DFT results

[EAM (force field)] orthorhombic PdFe7 [No. 65], under uniaxial strain of +1% in the [100] direction: volume = 12 Å³/atom
[MACE-MPA-0 (machine-learned potential)] In2GaP3 [Imm2]: volume = 25 Å³/atom
[GGA-PBEsol] C2Si3 [Cm]: volume = 12 Å³/atom
[PET-MAD-S 1.6 (machine-learned potential)] cubic InCa3 [No. 225]: volume = 32 Å³/atom
[PBE+D3(BJ)] trigonal SnTiS4 [No. 156]: mean electron effective mass = 0.78 m_e
[GW (G0W0 from PBE)] antifluorite K2Se [Fm-3m]: calculated band gap = 3.7 eV
[r²SCAN] face-centered cubic Cd (remark: doubtful): mean Fermi velocity = 15.59 10⁵ m/s
[HSE] tetragonal GaInCu2Se4 [No. 82]: calculated band gap = 1.1 eV
[LDA (VWN)] rhombohedral PdNi [No. 166], at a pressure of 3 GPa: net magnetic moment = 0.5 μB/atom
[PET-OMat-S (machine-learned potential)] trigonal Al3N2P [No. 156]: bulk modulus = 128 GPa
[PET-OMat-S (machine-learned potential)] orthorhombic AlRe2B2 [No. 65]: volume = 11 Å³/atom
[PBE+D3(BJ)] trigonal Al2MgSiO6 [No. 164]: mean electron effective mass = 0.47 m_e
[GGA-PBEsol] orthorhombic Si3C2Ge [No. 44], -1.5% (001) biaxial strain: lattice constant a = 3.077 Å, lattice constant b = 10.09 Å, lattice constant c = 4.897 Å, density = 3.950 g/cm³, mean distance to the nearest neighbour = 1.969 Å, shortest distance from Ge to its first shell of neighbours = 2.337 Å
[HSE06@PBE] orthorhombic HfZrPb2O6 [No. 25], +2% (001) biaxial strain: calculated band gap = 3.2 eV
[PBE0@PBE] CsCl-type CsBr [No. 221]: calculated band gap = 6.1 eV; vs lab value: band gap 7.3 eV (CsCl type, mostly low-temperature values)
[PET-OMat-S (machine-learned potential)] monoclinic Ag3Fe3Se4 [No. 8] (remark: without LO-TO splitting): highest zone-center phonon frequency = 230 cm-1